We ran harmonic transition-state theory on RPBE//rev-vdW-DF2 on the reaction CH2NC* → CHNC* + H* on Co(0001) and found that its log10 k$_{f}$(200 °C) in s⁻¹ is 6.1, its log10 k$_{f}$(300 °C) in s⁻¹ is 7.2, its log10 k$_{f}$(400 °C) in s⁻¹ is 8.0 and its log₁₀(k_−1/s⁻¹), reverse step, per site with θ = 1 for each reacting adsorbate, T = 300 °C is 9.2.

We ran harmonic transition-state theory on r²SCAN+rVV10//rev-vdW-DF2 on CH$_{2}$C(CH)OH* → CH$_{2}$C(CH)O* + H* on Cu(111) (remark: the same calculation in rev-vdW-DF2 missed its lab check on barriers) and found that its log10 k$_{f}$(200 °C) in s⁻¹ is 0.9, its log10 k$_{f}$(300 °C) in s⁻¹ is 3.0, its log10 k$_{f}$(400 °C) in s⁻¹ is 4.5 and its log₁₀(k_−1/s⁻¹), reverse step, per site with θ = 1 for each reacting adsorbate, T = 300 °C is 4.8.

We ran harmonic transition-state theory on rev-vdW-DF2 on the reaction cyclo[CH(O)CHCHCHCH]* → (Cp)* + O* on W(110) (remark: this method missed its lab check on barriers) and found that its log10 k$_{f}$(200 °C) in s⁻¹ is 11.0, its log10 k$_{f}$(300 °C) in s⁻¹ is 11.5, its log10 k$_{f}$(400 °C) in s⁻¹ is 11.8 and its log₁₀(k_−1/s⁻¹), reverse step, per site with θ = 1 for each reacting adsorbate, T = 300 °C is -2.7.

When cyclo[CH(SiH$_{2}$)CHCHCHCH]* ⟶ (Cp)* + SiH$_{2}$* on NiSi$_{2}$(111) with Si termination is calculated with harmonic transition-state theory on optB88-vdW//rev-vdW-DF2 (remark: the same calculation in rev-vdW-DF2 missed its lab check on barriers), the log10 k$_{f}$(200 °C) in s⁻¹ is 1.6, the log10 k$_{f}$(300 °C) in s⁻¹ is 3.9, the log10 k$_{f}$(400 °C) in s⁻¹ is 5.5 and the log₁₀(k_−1/s⁻¹), reverse step, per site with θ = 1 for each reacting adsorbate, T = 300 °C is 5.5.

We ran harmonic transition-state theory on r²SCAN+rVV10//rev-vdW-DF2 on the reaction SiO* → O* + Si* on Si-terminated MnP-type RhSi(011) (axes b < a < c) (remark: the same calculation in rev-vdW-DF2 missed its lab check on barriers) and found that its log10 k$_{f}$(200 °C) in s⁻¹ is -1.6, its log10 k$_{f}$(300 °C) in s⁻¹ is 1.0, its log10 k$_{f}$(400 °C) in s⁻¹ is 2.9, its log₁₀(k_−1/s⁻¹), reverse step, per site with θ = 1 for each reacting adsorbate, T = 300 °C is 12.3 and its reactive sticking coefficient at 300 °C (log10) is 0.0.

We ran harmonic transition-state theory on optB88-vdW//rev-vdW-DF2 on SiCl$_{3}$OCH(CH$_{3}$)$_{2}$* → SiCl$_{2}$OCH(CH$_{3}$)$_{2}$* + Cl* on the Si-terminated C54-TiSi$_{2}$(111) surface (remark: the same calculation in rev-vdW-DF2 missed its lab check on barriers) and found that its log10 k$_{f}$(200 °C) in s⁻¹ is 4.6, its log10 k$_{f}$(300 °C) in s⁻¹ is 6.0, its log10 k$_{f}$(400 °C) in s⁻¹ is 7.0, its log₁₀(k_−1/s⁻¹), reverse step, per site with θ = 1 for each reacting adsorbate, T = 300 °C is 0.3 and its reactive sticking coefficient at 300 °C (log10) is -5.4.

We ran harmonic transition-state theory on r²SCAN+rVV10//rev-vdW-DF2 on the transfer of CH$_{3}$ from adsorbed Si(CH$_{3}$)$_{2}$(OC(CH$_{3}$)(CHC(CH$_{3}$)(O))) to the Ir(111) surface to leave adsorbed Si(CH$_{3}$)(OC(CH$_{3}$)(CHC(CH$_{3}$)(O))) (remark: the same calculation in rev-vdW-DF2 missed its lab check on barriers) and found that its log10 k$_{f}$(200 °C) in s⁻¹ is 10.8, its log10 k$_{f}$(300 °C) in s⁻¹ is 11.0, its log10 k$_{f}$(400 °C) in s⁻¹ is 11.2 and its log₁₀(k_−1/s⁻¹), reverse step, per site with θ = 1 for each reacting adsorbate, T = 300 °C is 6.2.

When HCOOH* → HCO* + OH* on Ni(111) is calculated with harmonic transition-state theory on optB88-vdW//rev-vdW-DF2 (remark: the same calculation in rev-vdW-DF2 missed its lab check on barriers), the log10 k$_{f}$(200 °C) in s⁻¹ is 5.0, the log10 k$_{f}$(300 °C) in s⁻¹ is 6.2, the log10 k$_{f}$(400 °C) in s⁻¹ is 7.1, the log₁₀(k_−1/s⁻¹), reverse step, per site with θ = 1 for each reacting adsorbate, T = 300 °C is 4.7 and the reactive sticking coefficient at 300 °C (log10) is -4.2.